ordered GeSe0.25S0.75 (Pm), p-type carriers; HSE06 + SOC; maximum S²σ/τ at 300 K 17 ×10¹⁰ W/(m K² s); maximum S²σ/τ at 600 K 52 ×10¹⁰ W/(m K² s); maximum S²σ/τ at 900 K 86 ×10¹⁰ W/(m K² s)
AuSiP (R3m); r2SCAN meta-GGA; average ħω_LO 53 meV